{"formula": "InSbBr6", "sg": "#5", "xc": "HSE", "calculated Eg [eV]": 3.0}
{"formula": "Sc4Ir2Pt", "sg": "R-3m", "xc": "r²SCAN", "calculated Eg [eV]": 0.0}
{"formula": "Ba8Bi4O3 (barium bismuth oxide)", "sg": "#5", "xc": "r2SCAN+rVV10", "calculated Eg [eV]": 0.0}
{"formula": "EuIr2P2 (europium iridium phosphide)", "sg": "#154", "xc": "HSE", "calculated Eg [eV]": 0.7}